Calculated properties

1. a free-standing (111) film of 5 cation layers cut from polar orthorhombic (Pca21) HfO2, polar axis c, at -3% biaxial strain, with 1 × (OH⁻ added on the positive face and H⁺ added on the negative face) per 42 Å² cell: r2SCAN+rVV10 (remark: not checked against measurements) ECN of cation layer 1 from the P+ surface 6.2, ECN of cation layer 2 from the P+ surface 6.8, ECN of cation layer 3 from the P+ surface 6.8, ECN of cation layer 4 from the P+ surface 6.8, ECN of cation layer 5 from the P+ surface 6.0
2. freestanding (-101)-oriented monoclinic ZrO$_{2}$ (P21/c) thin film with a thickness of 8 cation layers, 3 HCl(ads) per side per cell, cell area 35 Å²: r2SCAN+rVV10 (remark: not checked against measurements) layer-resolved ECoN averaged over both slab faces, cation layer 1 from the surface 6.5, layer-resolved ECoN averaged over both slab faces, cation layer 2 from the surface 6.5, layer-resolved ECoN averaged over both slab faces, cation layer 3 from the surface 6.6, layer-resolved ECoN averaged over both slab faces, cation layer 4 from the surface 6.6
3. freestanding (100)-oriented monoclinic Hf$_{0.5}$Zr$_{0.5}$O$_{2}$ (P21/c) thin film with a thickness of 6 cation layers, Hf planes alternating with Zr planes, NH$_{3}$ coverage: 1 per 27 Å² cell on each face: r2SCAN+rVV10 (remark: not checked against measurements) layer-resolved ECoN averaged over both slab faces, cation layer 1 from the surface 5.9, layer-resolved ECoN averaged over both slab faces, cation layer 2 from the surface 6.7, layer-resolved ECoN averaged over both slab faces, cation layer 3 from the surface 6.8